HSE06 hybrid DFT gives Rb2Na9LiO6 (space group P-4m2) a calculated VBM–CBM gap of 3.36 eV.

HSE06 hybrid DFT gives LiMoSe₂ (lithium molybdenum selenide) (space group F4̄3m) a calculated VBM–CBM gap of 1.55 eV.

G0W0 with spin-orbit coupling predicts that Bi₃O₄HF₂ (space group P1) has a calculated VBM–CBM gap of 4.36 eV.

r2SCANh predicts that Cu₂MgSe₂ (copper magnesium selenide) (space group P3̄m1) has a calculated VBM–CBM gap of 1.62 eV.